DFT-LDA predicts that titanium dioxide(B) in C2/m, no. 12 (biaxial ε∥ = -1.5%, (001) plane) has a CBM effective mass of 1.76 m₀. As measured, unstrained TiO2 (anatase, I41/amd) has an electron mass of 1 m_e (single crystal).
MS2 predicts that AlNbO4 in P-4m2 has an atomic volume of 10 Å³/atom.
GGA-PBEsol predicts that TaSbS5 in Pm, no. 6 (remark: doubtful: it relaxed to a cell whose proportions differ from the given one's by over 8%) has a calculated smallest direct gap of 0.202 eV.
revTPSS gives In2Fe2CSe in P4mm (remark: doubtful: it includes the strain energy of another functional's geometry) a formation enthalpy of 0.1 eV atom⁻¹.
DFT-LDA predicts that B6N3AsP2 in P31m, no. 157 has a formation enthalpy of -0.3 eV atom⁻¹.
GGA-PBEsol gives AuAg2In in P-6m2 a C33 of 157.1 GPa, a C44 of 29.06 GPa, an isotropically averaged Drude plasma energy of 7.234 eV, an intraband plasma frequency ωp (E ∥ ab) of 7.214 eV, a Drude ħω_p (c-axis component) of 7.275 eV and a direction-averaged ρλ of 11.21 10⁻¹⁶ Ω m².
r2SCAN meta-GGA gives Cs6FeNiO5 in Cm, no. 8 a maximum site-projected spin moment of 3.440 μB.
MACE-MPA-0 (machine-learned potential) gives AuCuNiSn in Pmn21, no. 31 (remark: without LO-TO splitting) a highest phonon wavenumber at q = 0 (without LO–TO splitting) of 179 cm-1.
PBE+D3(BJ) gives AuBiH4 in Cmmm a ρ of 8.915 g cm⁻³, a mean nearest-neighbour distance of 1.873 Å, a unit-cell parameter a of 6.616 Å, a lattice constant b of 7.324 Å, a cell length c of 3.152 Å and a d_avg (H site to first-shell neighbours) of 2.056 Å.
GGA-PBE predicts that HfZrTiSiO8 in I-4m2, no. 119 ((001) plane strained biaxially by +1.6%, remaining dimensions unchanged) has a mean in-plane normal stress in the tension-positive convention of 6.277 GPa.
PBE+U predicts that Fe5B3O9F in Cm, no. 8 has an atomic volume of 11 Å³/atom.
PBE+U predicts that Na2V4O9 in C2/m, no. 12 has a formation enthalpy of -2.4 eV atom⁻¹.
rev-vdW-DF2 gives Lu2AgTl in Fm-3m, no. 225 an atomic volume of 24 Å³/atom.
GGA-PBE gives Li2TaNbO6 in R-3, no. 148 (uniaxial [0001] strain of -0.75%) an average transverse strain of 0.232 %.
MACE-MPA-0 (machine-learned potential) predicts that TlLiTi4O8 in F-43m (remark: without LO-TO splitting) has a highest phonon wavenumber at q = 0 (without LO–TO splitting) of 603 cm-1.
GGA-PBEsol gives a sheet of Bi5SbS9 (+2% biaxial strain in its plane) an electron affinity (EA) of 5.5 eV.